First-principles data

Calculations on Ba in Cmcm with DFT (PBEsol) yield a lowest optical phonon at the zone centre (negative if imaginary) of 24.66 cm⁻¹.
With r²SCAN+D3(BJ), we obtain for PtSr2H4 in I4/mmm, no. 139 (-2% biaxial strain in the (001) plane) a volume of 13.9 Å³/atom.
Calculations on Pd5Mg in Cmmm, no. 65 (at 4.5 GPa) with HISS yield a computed band gap of 0.00 eV.
Calculations on ordered Mg0.5Cd0.5S in P3m1, no. 156 (-3% uniaxial strain along [1-100]) with DFT (r2SCAN) yield a mean transverse strain of 1.065 %.
With r²SCAN+SOC, we obtain for CsNa5Bi2 in P3m1 (remark: doubtful: it includes the strain energy of another functional's geometry) an energy of formation of -0.47 eV/atom.
Calculations on AlTlPAs in R3m, no. 160 with r²SCAN+D3(BJ)-ATM yield an energy of formation of -0.22 eV/atom.
Calculations on LiTlS in P3m1 with WC yield a hole mass (harmonic mean over directions) of 0.465 m_e.
With hybrid DFT (HSE06), we obtain for CaCu in Cmcm a volume of 24.8 Å³/atom.
Calculations on A15 V3Ga in Pm-3n with AM05 yield a lowest optical phonon at the zone centre (negative if imaginary) of 107.8 cm⁻¹.
With SevenNet-l3i5 (machine-learned potential), we obtain for ZnAlCu2Mg8 in P422, no. 89 (+1% uniaxial strain along [001], other dimensions held) a lowest optical phonon at the zone centre (negative if imaginary) of 91.15 cm⁻¹.
Calculations on SnGa3CN3 in Pm, no. 6 with PET-OMat-S (machine-learned potential) yield a bulk modulus of 148 GPa.
With hybrid DFT (HSE06), we obtain for PbZn3Te4 in P-43m, no. 215 a mean electron mass of 0.16 m_e.
With WC, we obtain for Cd3N in P-6m2, no. 187 a computed band gap of 0.00 eV.
With DFT (r2SCAN), we obtain for ordered In0.5Al0.5P0.25Sb0.25As0.5 in Pm, no. 6 a highest zone-centre vibration of the computed cell of 383.0 cm⁻¹ and an energy of mixing from In2Al2PAs3 and In2Al2PSb3 in the Pmm2 structure of 18.77 meV/atom.
With DFT (PBEsol), we obtain for RbKCaSnO4 in P2/m (-3% biaxial strain in the (001) plane) an energy relative to the unstrained cell of 18.08 meV/atom and a mean in-plane stress, positive in tension of -6.675 GPa.
Calculations on AlZnCu4 in C2/m, no. 12 (-0.75% biaxial strain in the (100) plane) with DFT (PBEsol) (remark: without LO-TO splitting) yield a top optical phonon of 327 cm-1.